Simulation summary

Within PBEsol, IrPdCuAl [F4̄3m, no. 216] is found to have an elastic modulus C44 of 124.2 GPa, a VRH Poisson's ratio of 0.337, an isotropic aggregate VP of 5.138 km/s, a shear sound speed (polycrystalline) of 2.546 km/s and a Debye temperature from elastic wave velocities of 360.0 K. HfAg2Zn [Fm-3m] was studied in HSE06, where its elastic modulus C44 equals 62.78 GPa and its VRH Poisson's ratio equals 0.389. Within PET-MAD-S 1.6 (machine-learned potential), CaZnAsF [P4/nmm, no. 129] is found to have an elastic modulus C44 of 26.83 GPa, a VRH Poisson's ratio of 0.297, an isotropic aggregate VP of 4.670 km/s, a shear sound speed (polycrystalline) of 2.510 km/s and a Debye temperature from elastic wave velocities of 321.9 K. Within MACE-MPA-0 (machine-learned potential), La₂CuAl₃ [P3m1, no. 156] is found to have an elastic modulus C44 of 41.04 GPa, a VRH Poisson's ratio of 0.222, an isotropic aggregate VP of 4.449 km/s, a shear sound speed (polycrystalline) of 2.659 km/s and a Debye temperature from elastic wave velocities of 306.9 K. Ti₂N₂S [I4/mmm, no. 139] was studied in PBEsol, where its elastic modulus C44 equals 17.73 GPa, its VRH Poisson's ratio equals 0.383, its isotropic aggregate VP equals 7.863 km/s, its shear sound speed (polycrystalline) equals 3.429 km/s and its Debye temperature from elastic wave velocities equals 453.8 K. PdAg [P6̄m2, no. 187] was studied in PET-OMAD-S (machine-learned potential), where its elastic modulus C44 equals 40.97 GPa, its VRH Poisson's ratio equals 0.344, its isotropic aggregate VP equals 4.382 km/s, its shear sound speed (polycrystalline) equals 2.135 km/s and its Debye temperature from elastic wave velocities equals 286.4 K. Rb2CdZnSb2 [P-6m2] was studied in BEEF-vdW, where its elastic modulus C44 equals 9.36 GPa, its VRH Poisson's ratio equals 0.233, its isotropic aggregate VP equals 2.975 km/s, its shear sound speed (polycrystalline) equals 1.755 km/s and its Debye temperature from elastic wave velocities equals 171.7 K. Mg2TiSnO6 [R3] was studied in rigid-ion Morse (force field), where its elastic modulus C44 equals 54.86 GPa, its highest Γ-point phonon frequency of the simulation cell equals 772.4 1/cm, its VRH Poisson's ratio equals 0.296, its isotropic aggregate VP equals 7.359 km/s, its shear sound speed (polycrystalline) equals 3.963 km/s and its Debye temperature from elastic wave velocities equals 592.2 K.